Computed values

GGA-PBEsol gives BaIr2In5 (space group Immm, #71) a density of states N(E) averaged over approximately EF ± 0.2 eV of 0.498 states/eV per atom.
r2SCAN meta-GGA gives the PdAu2Zn6 (001) surface (space group C2/m, #12) (7.8-Å-thick slab) a density of states N(E) averaged over approximately EF ± 0.2 eV of 0.287 states/eV per atom.
HSE06 hybrid DFT gives the (110) surface of Ta4NbW (space group P4/mmm) (6.9 Å film) a density of states N(E) averaged over approximately EF ± 0.2 eV of 0.781 states/eV per atom.
r2SCAN meta-GGA gives a (010) surface slab of Y2Ni2Sn (about 11 Å thick, with palladium in place of the outermost nickel) a density of states N(E) averaged over approximately EF ± 0.2 eV of 0.607 states/eV per atom.
r2SCAN+rVV10 predicts that the RhCo3Pt (11-20) surface (space group R3m, #160) (7.8-Å-thick slab) has a density of states N(E) averaged over approximately EF ± 0.2 eV of 0.929 states/eV per atom, a spin polarization near the Fermi level of -52.78 % and a maximum site-projected spin moment of 2.162 μ_B.
GGA-PBEsol gives the Ra2SrPtO6 (110) surface (space group Fm-3m, #225) (9.1-Å-thick slab) a density of states N(E) averaged over approximately EF ± 0.2 eV of 1.025 states/eV per atom.
BLYP predicts that the (110) surface of La2Ni (space group C2/m) (10.5 Å film) has a density of states N(E) averaged over approximately EF ± 0.2 eV of 1.285 states/eV per atom.
r2SCAN+D3(BJ) predicts that Ag7Al3 (space group Pmm2, #25) (remark: doubtful) has a density of states N(E) averaged over approximately EF ± 0.2 eV of 0.264 states/eV per atom.
DFT-LDA predicts that the (100) surface of Ag4Zn5 (space group I4/mmm) (8.2 Å film) has a density of states N(E) averaged over approximately EF ± 0.2 eV of 0.310 states/eV per atom.
GGA-PBEsol predicts that AuNiBi2 (space group P-3m1, #164) has a density of states N(E) averaged over approximately EF ± 0.2 eV of 0.474 states/eV per atom and a mean magnitude of the group velocity on the Fermi surface of 6.165 10⁵ m/s.
HSE06 hybrid DFT gives the (110) surface of ZrCd (space group P4/nmm) (8.7 Å film) a density of states N(E) averaged over approximately EF ± 0.2 eV of 0.597 states/eV per atom.
WC gives a (110) film of NiAu2Zn (about 8 Å thick) a density of states N(E) averaged over approximately EF ± 0.2 eV of 0.485 states/eV per atom.
TASK predicts that TiW2 (space group I4/mmm, #139) has a density of states N(E) averaged over approximately EF ± 0.2 eV of 0.908 states/eV per atom and a mean magnitude of the group velocity on the Fermi surface of 4.566 10⁵ m/s.
HISS gives the (10-10) surface of TiIr3 (space group P63/mmc) (9.5 Å film) (remark: doubtful) a density of states N(E) averaged over approximately EF ± 0.2 eV of 0.471 states/eV per atom.
HSE06 hybrid DFT predicts that the (010) surface of MgSc5Se6 (space group C2/m) (11.5 Å film) has a density of states N(E) averaged over approximately EF ± 0.2 eV of 0.436 states/eV per atom.
optPBE-vdW gives the CrMn2Co (110) surface (space group P4/mmm, #123) (8.1-Å-thick slab) (remark: doubtful) a density of states N(E) averaged over approximately EF ± 0.2 eV of 0.893 states/eV per atom, a spin polarization near the Fermi level of -1.83 % and a maximum site-projected spin moment of 2.819 μ_B.
r2SCAN meta-GGA gives the RhGa4 (001) surface (space group P-421c, #114) (6.5-Å-thick slab) a density of states N(E) averaged over approximately EF ± 0.2 eV of 0.475 states/eV per atom.
r2SCAN meta-GGA gives the B20 PtAl (001) surface (9.7-Å-thick slab) a density of states N(E) averaged over approximately EF ± 0.2 eV of 0.275 states/eV per atom.
DFT-LDA gives NiAgCu5 (space group I4mm, #107) a density of states N(E) averaged over approximately EF ± 0.2 eV of 0.422 states/eV per atom.
r2SCAN meta-GGA predicts that Mn3Co (space group Fm-3m, #225) has a density of states N(E) averaged over approximately EF ± 0.2 eV of 0.781 states/eV per atom, a mean magnitude of the group velocity on the Fermi surface of 2.357 10⁵ m/s, a spin polarization near the Fermi level of -42.07 % and a maximum site-projected spin moment of 3.839 μ_B.
DFT-LDA gives the Co3Ni2 (10-11) surface (space group R-3m, #166) (6.3-Å-thick slab) a density of states N(E) averaged over approximately EF ± 0.2 eV of 1.386 states/eV per atom, a spin polarization near the Fermi level of -75.66 % and a maximum site-projected spin moment of 1.826 μ_B.
HSE06 hybrid DFT predicts that the Nb4V2Mo3 (11-20) surface (space group P-3m1, #164) (9.0-Å-thick slab) (remark: doubtful) has a density of states N(E) averaged over approximately EF ± 0.2 eV of 0.811 states/eV per atom.
HSE06 hybrid DFT predicts that LaScAgGa (space group F-43m) has a density of states N(E) averaged over approximately EF ± 0.2 eV of 0.595 states/eV per atom and a mean magnitude of the group velocity on the Fermi surface of 3.473 10⁵ m/s.
optB88-vdW gives the Nb2RuAl3 (10-10) surface (space group P63/mmc, #194) (4.5-Å-thick slab) a density of states N(E) averaged over approximately EF ± 0.2 eV of 0.560 states/eV per atom.
TM gives the (010) surface of AlSb (space group Cm) (9.6 Å film) a density of states N(E) averaged over approximately EF ± 0.2 eV of 0.215 states/eV per atom.
r2SCAN meta-GGA predicts that the BaAu2InBi (100) surface (space group I-4m2, #119) (9.4-Å-thick slab) has a density of states N(E) averaged over approximately EF ± 0.2 eV of 0.455 states/eV per atom.
r2SCAN meta-GGA gives the NbCoNiAl (110) surface (space group F-43m, #216) (6.3-Å-thick slab) a density of states N(E) averaged over approximately EF ± 0.2 eV of 0.676 states/eV per atom, a spin polarization near the Fermi level of -1.90 % and a maximum site-projected spin moment of 1.196 μ_B.
GGA-PBEsol predicts that the ordered Si0.5Sn0.5 (001) surface (space group Fmmm, #69) (11.0 Å thick hydrogen-passivated film) has a density of states N(E) averaged over approximately EF ± 0.2 eV of 0.049 states/eV per atom and an excess energy per unit surface area vs. the bulk and free H2 molecules of 0.736 J/m².
GGA-PBEsol gives the MnAu2Zn (110) surface (space group Fm-3m, #225) (8.9-Å-thick slab) a density of states N(E) averaged over approximately EF ± 0.2 eV of 0.476 states/eV per atom and a maximum site-projected spin moment of 4.107 μ_B.
HSE06 hybrid DFT gives the Sc2PtPdGa4 (010) surface (space group Amm2, #38) (6.3-Å-thick slab) a density of states N(E) averaged over approximately EF ± 0.2 eV of 0.525 states/eV per atom.
HSE06 hybrid DFT gives the CoAuIn3 (11-20) surface (space group P3m1, #156) (4.5-Å-thick slab) a density of states N(E) averaged over approximately EF ± 0.2 eV of 0.416 states/eV per atom.
GGA-PBEsol gives Mg4In3Ga2 (space group C2/m, #12) a density of states N(E) averaged over approximately EF ± 0.2 eV of 0.411 states/eV per atom.